r2SCAN on HSE06 geometries gives the Hg_Ge defect in argutite (GeO2) (charge +1, spin 1/2, about D2h symmetry, nucleus: Hg with 6 O at 2.00 to 2.08 Å, part of the defect and with the most spin) (remark: the isotropic part lacks core polarization) a ¹⁹⁹Hg isotropic hyperfine coupling constant A_iso of -722 MHz and an anisotropic ¹⁹⁹Hg hyperfine constant b (A∥ = a + 2b) of 136 MHz.